[harmonic transition-state theory on optB88-vdW//rev-vdW-DF2] reaction Mo(CH2CHCH2)Cp(CO)2* → MoCp(CO)2* + CH2CHCH2* on Mo(110) precovered with 1.7 (Cp) per nm², 1.75 nm² cell (remark: the same calculation in rev-vdW-DF2 missed its lab check on clean surfaces' barriers; an adsorbed state may be short-lived; no saddle, as the path falls straight to the products; may be too fast, as any rise to the separated fragments isn't counted): log10 of the forward rate constant in s⁻¹ (200 °C) = 12.6, log10 of the forward rate constant in s⁻¹ (300 °C) = 12.7, log10 of the forward rate constant in s⁻¹ (400 °C) = 12.7
[harmonic transition-state theory on rev-vdW-DF2] reaction CHCHCHCHC* + O* → CCHCHCHC* + OH* on the Ru(10-15) surface (remark: this method missed its lab check on barriers): log10 of the forward rate constant in s⁻¹ (200 °C, per site at unit coverages) = -2.0, log10 of the forward rate constant in s⁻¹ (300 °C, per site at unit coverages) = 0.6, log10 of the forward rate constant in s⁻¹ (400 °C, per site at unit coverages) = 2.4, log10 of the backward rate constant in s⁻¹ (300 °C, per site at unit coverages) = -2.3